DFT results

IrAl (Pm$\bar{3}$m), freestanding 0.49-nm-diameter nanowire oriented along the [110] direction, 6 atoms per repeat, as Al3Ir3 by RPBE on rescaled r2SCAN geometries (remark: functionals differ widely on its moments; its moments gain little, and may vanish with more k-points) -> electronic DOS per atom at the Fermi energy (smearing applied, Fermi energy in the bandgap) 0.609 states/(eV atom)
gaseous IrF2(OH)⁻, anion of: difluoro(hydroxo)iridium by ωB97M-V//ωB97X-D3(BJ) -> ground-state 2S + 1 value 2
substitutional nitrogen impurity (N_O) in an amorphous oxide of Ga and Zn in the atomic ratio 2:1, at an O site originally bonded to Ga at 1.86 Å, Ga at 1.92 Å, Ga at 2.02 Å by HISS (remark: a learned potential made the glass; not checked against measurements, and a related check on crystals missed; one site in one model) -> V_O filling energy per ½N$_{2}$ (charge 0 vacant, -1 occupied, ε$_{F}$ at the CBM, negative if energy is released) -1.51 eV, V_O filling energy per ½N$_{2}$ (charge +2 vacant, -1 occupied, ε$_{F}$ at the CBM, negative if energy is released) -2.55 eV
bare α-Al2O3(0001), O atom (bonded to H and C, and to Al of the surface) of intact adsorbed EtOH, coverage 0.73 per nm² by r2SCAN+rVV10 -> bonded O–H distance 0.97 Å, bonded O–C distance 1.47 Å, bond length between adsorbate O and surface Al 1.90 Å, height relative to the topmost heavy atom of the surface before adsorption 2.1 Å
monoclinic hafnium dioxide, vanadium incorporated on the hafnium sublattice, net spin 2 μB at charge -1 and 3 μB at charge -2 by HSE06 -> ΔQ (-1/-2) 2.18 amu^½ Å, maximum atomic displacement between charge states -1 and -2 0.22 Å
pair of neutral W and Os atoms in vacuum, lowest electronic state found, relative to the separate atoms by scalar-relativistic r2SCAN (remark: not checked against measurements) -> pair potential V(r) at r = 0.45 Å 7418.3 eV, pair potential V(r) at r = 0.5 Å 5215.3 eV, pair potential V(r) at r = 0.6 Å 2629.2 eV, pair potential V(r) at r = 0.7 Å 1423.7 eV, pair potential V(r) at r = 0.8 Å 805.1 eV, pair potential V(r) at r = 0.9 Å 466.7 eV
(101) face of alpha-cristobalite SiO$_{2}$ carrying 4.9 hydroxyls per square nanometre as single silanols, C atom (in C4H11N2, which has no bond to the surface; bonded to 2 N and C) of reacted N,N'-dimethylacetamidine (turned into C4H11N2 (with H from the slab, with no bond to the surface)), coverage 0.61 per nm² by r2SCAN ΔSCF on r2SCAN+rVV10 geometries (remark: not checked against measurements; other products may be lower) -> initial-state part of the C 1s shift (relative to C bonded to 2 N and C in gaseous HMe-amd) 2.52 eV
bare W(110), reaction [C5H4N]* + HfCp(NMe2)3 → NMe2* + [C5H4N]Hf(C5H5)(NMe2)2* (HfCp(NMe2)3 = (cyclopentadienyl)tris(dimethylamido)hafnium) at a full inhibitor layer of pyridine (bound by pyridine → C5H4N* + ½ H2; 4.7 per nm²), 1.48 nm² cell by r2SCAN+rVV10 (remark: not checked against measurements; from a constrained structure, not a true saddle) -> apparent activation energy relative to the separated reactants 5.21 eV, activation barrier relative to the adsorbed state 5.92 eV